Calculations on ordered Na₁.₅Li₀.₅CO₃ (Cm) with r2SCAN meta-GGA (remark: doubtful: it includes the strain energy of another functional's geometry) yield an alloy formation enthalpy from the C2/m parent compounds Na₂CO₃ and Li₂CO₃ of 26.74 meV atom⁻¹.
With HSE06@PBE, we obtain for the (112̄0) surface plane of Ba₂PCl (R3̄m) (film thickness 11.4 Å) an electron affinity of 1.9 eV.
With DFT (PBE), we obtain for a lithium dopant on a magnesium site (Li_Mg) in ordered Mg₀.₅Zn₀.₅O (R3̄m) (1 of 7 replaced) (remark: doubtful: the moment doesn't fit the electron count, so bands are partly filled on this k-mesh) a total spin moment per cell of 0.712 Bohr magnetons and a largest on-site spin moment of 0.063 Bohr magnetons.
With DFT (PBE), we obtain for Ru₂BiTiO₆ (R3) (remark: doubtful: it includes the strain energy of another functional's geometry) a formation energy from the elements of -1.3 eV/atom.
With MEAM (force field), we obtain for MnFeNi (I4mm) a bulk modulus B0 of 161 GPa.
Calculations on the (112̄0) surface plane of ordered In₀.₅Ga₀.₅As (P3m1) (film thickness 8.3 Å) with LAK (remark: doubtful: it includes the strain energy of another functional's geometry) yield a surface energy of 0.5 J m⁻².
Calculations on an arsenic dopant on a phosphorus site (As_P) in β-Li₃PO₄ (Pmn2₁) (1 of 4 replaced) with PET-OMat-S (machine-learned potential) yield a substitution energy of 4.0 eV.
With DFT-LDA, we obtain for a (001) thin film of Cu₅Au (approximately 13 Å thick, {111} in cubic notation, with nickel replacing the outermost copper) a magnetic moment per atom of 0.2 μB per atom.
With MACE-MPA-0 (machine-learned potential), we obtain for the (001) surface plane of MnP-type CrP (Pnma) (film thickness 8.9 Å) a surface energy of 2.0 J m⁻².
Calculations on GeSn₂N₄ (P2₁/m) with SevenNet-l3i5 (machine-learned potential) yield a volume per atom of 16 Å^3/atom.
With MACE-MPA-0 (machine-learned potential), we obtain for an aluminum dopant on a silicon site (Al_Si) (site 1 of 3) in ordered Sn₀.₁₂₅Si₀.₃₇₅Ge₀.₅ (Cm) (1 of 12 replaced) a substitution energy of 0.1 eV.
With PBE+D3, we obtain for a neutral vacant zinc site (Vac_Zn) in ZnMg₂O₃ (P3̄m1) (48-atom supercell) a total spin moment per cell of 1.975 Bohr magnetons and a largest on-site spin moment of 0.259 Bohr magnetons.
With DFT (PBEsol), we obtain for the (010) surface plane of In₂Ga₂P₃Bi (Cm) (film thickness 10.2 Å) an electron affinity of 4.1 eV.
With r2SCAN meta-GGA, we obtain for the (110) surface plane of zinc-blende CuCl (film thickness 7.5 Å) a valence band maximum below the vacuum level of 5.4 eV.
With DFT-LDA, we obtain for the (101̄0) surface plane of Pb₃SeTe₂ (P3̄m1) (film thickness 15.5 Å) a valence band maximum below the vacuum level of 4.8 eV.
With DFT (PBEsol), we obtain for the (11-20) surface of KGdO2 (R-3m) (5.2 Å film) a calculated bandgap energy of 1.4 eV.
With r2SCAN meta-GGA, we obtain for Ru₂TiGeO₈ (Immm) (remark: doubtful: it includes the strain energy of another functional's geometry) a formation energy from the elements of -1.8 eV/atom.
Calculations on the (100) surface plane of ordered Ga₀.₂Al₀.₈P (I4̄) (film thickness 4.4 Å) with DFT (PBE) yield a calculated smallest valence-to-conduction band gap at the same k-point of 0.763 eV.
With r2SCAN meta-GGA, we obtain for the (112̄0) surface plane of CdLi₄P₂ (R3̄m) (film thickness 6.6 Å) (remark: doubtful: it includes the strain energy of another functional's geometry) a surface energy of 0.6 J m⁻².
Calculations on the (010) surface plane of Si₂GeN₄ (P2₁/m) (film thickness 5.9 Å) with DFT-LDA yield an electron affinity of 4.8 eV.
Calculations on an atomically thin sheet of ordered Sn₀.₅Ge₀.₅S (Pmc2₁) (N = 4 layers) with DFT (PBEsol) yield a calculated smallest valence-to-conduction band gap at the same k-point of 0.640 eV.
With PBE0@PBE, we obtain for the (11-20) surface of InAlN2 (P3m1) (9.9 Å film) an electron affinity of 3.7 eV.
With MACE-MPA-0 (machine-learned potential), we obtain for the (110) surface plane of NiTiSi (F4̄3m) (film thickness 5.9 Å) a surface energy of 2.0 J m⁻².
Calculations on ScInAl2O6 (Cm) with DFT (PBEsol) yield a formation energy from the elements of -2.8 eV/atom.
Calculations on Ru₃WO₈ (R3̄) with DFT (PBEsol) yield a DOS within ~0.4 eV of EF of 0.618 states/eV per atom.
With PBE+D3, we obtain for a sheet of BiSbTe3 (P2/m) (1 layer) an electron band mass of 0.10 m_e.
With HSE06 hybrid DFT, we obtain for a neutral vacant oxygen site (Vac_O) (site 2 of 5) in SnTiPb₂O₆ (Amm2) (30-atom supercell) a calculated widest gap in the density of states around EF of 3.057 eV and a calculated energy gap between occupied and unoccupied states of 3.057 eV.
Calculations on HfSSe (C2/m) with PBE+D3(BJ) yield a lattice parameter along the a axis of 13.44 Å, a unit-cell edge length b of 3.656 Å, a c of 6.321 Å, a volumetric mass density of 6.959 g/cm3, a mean NN distance of 2.579 Å and an angle between the a and c axes of the conventional cell of 117.1 deg.
Experimentally, Co (Fm-3m) has a = 3.544 Å (αCo (fcc)) and a density of 8.8 g/cm³ (fcc, 298 K). Calculations on Co (Fm-3m) with DFT (PBE) yield a lattice parameter along the a axis of 3.528 Å, a volumetric mass density of 8.911 g/cm3, a mean NN distance of 2.495 Å and a shortest interatomic distance of 2.495 Å.
Calculations on Zn₂MgTe₃ (P4̄m2) with DFT (PBEsol) yield a lattice parameter along the a axis of 4.362 Å and a c of 18.71 Å.
Calculations on a neutral copper antisite on the antimony site (Cu_Sb) in CuMg₆Sb (Amm2) (32-atom cell, μi = μi(pure element)) with DFT (PBEsol) yield an energy of formation of 0.9 eV.
Calculations on ordered NaTa₀.₅Nb₀.₅O₃ (R3̄) with DFT (PBE) yield a calculated bandgap energy of 2.3 eV.